Calculated properties

Formula & System & Method & Remark & Result \\
\hline
O vacancy in the near-interface region of crystalline monoclinic HfO2(001) on amorphous SiO2 & 0.2 Å into the monoclinic HfO2 from interface 1, at a site bonded to 2 Hf + 1 Si & TASK & one site in one model; one charge is only metastable; the defect moves or rebonds away from this site; the same calculation in HSE06 missed its lab check & (+2/+1) charge transition level above the VBM of monoclinic HfO2 6.78 eV \\
gaseous SiHFBr⁺ & singlet, cation of: bromofluorosilyl radical & ωB97X-D3(BJ) & - & vibrational wavenumber in the harmonic approximation (mode 1 out of 6, lowest first) 234 cm^-1; vibrational wavenumber in the harmonic approximation (mode 2 out of 6, lowest first) 538 cm^-1; vibrational wavenumber in the harmonic approximation (mode 3 out of 6, lowest first) 546 cm^-1; vibrational wavenumber in the harmonic approximation (mode 4 out of 6, lowest first) 801 cm^-1; vibrational wavenumber in the harmonic approximation (mode 5 out of 6, lowest first) 1051 cm^-1; vibrational wavenumber in the harmonic approximation (mode 6 out of 6, lowest first) 2374 cm^-1 \\
pristine W(110) & reaction MoCp2H2 → MoH(C5H5)2* + H* (MoCp2H2 = bis(cyclopentadienyl)dihydridomolybdenum), A = 1.13 nm² per cell & RPBE//r2SCAN+rVV10 & r2SCAN+rVV10 missed its lab check on barriers; the adsorbed molecule has a nearly broken bond & E_a from the adsorbed state 0.35 eV \\
the gas-phase reaction SiCl(CH3)3 + Si(O)(OSiH3)3 → SiCl(CH2)(CH3)2 + Si(OH)(OSiH3)3 & second reactant: a molecular model of a non-bridging oxygen, which is an Si-O radical; surface modeled: silica & PBE0-D3(BJ)//ωB97X-D3(BJ) & not checked against measurements & H(products) − H(reactants) at 298 K -80.6 kJ/mol \\
gas-phase dissociation AcOEt⁺ → OEt + CH3CO⁺ & parent molecule: ethyl acetate & ωB97M-V//ωB97X-D3(BJ) & not checked against measurements; a structure keeps a stray imaginary mode & 0 K dissociation energy 1.19 eV \\
baddeleyite-type HfO2 & Cr at an interstitial site (Cr_i) & r2SCAN with HSE06 band edges & a lower state may be missing; a charge may not be stable; the carriers may be the host's own & most positive stable charge 5 e \\
hydroxylated (101) face of α-cristobalite SiO2 with 4.9 OH nm⁻² present as single silanols & band of the Si-O stretch of OH bonded to Si (mixed with the motion of the slab's own bonds; the lower in wavenumber of 2 such; one mode per cell) at the reacting site after the step O-H* + Hf(MeCp)2Me(OMe) → O-Hf(MeCp)2(OMe)* + CH4, in-plane cell area of 1.6 nm² & r2SCAN+rVV10 & the product may have lower forms & avg. bond length (stretching bonds) 1.621 angstrom; longitudinal Cartesian force constant between the bonded atoms 27.1 eV/Å²; assigned motion's contribution to the vibrational band 70 % \\
(111)-oriented CoSi2 with a bare surface ending in the atomic planes Si, Co, Si & C atom (in CH3AlCl; bonded to 3 H and Al) of reacted AlMe2Cl (split into CH3AlCl (on Co and Si) and CH3 (on Si)), adsorbed at a surface density of 0.91 × 10¹⁴ per cm² & PBEsol ΔSCF on r2SCAN+rVV10 geometries & its lab check passed, but had no case like this; other products may be lower & C 1s BE (vs. E_F, one-point calibration to experiment) 283.48 eV \\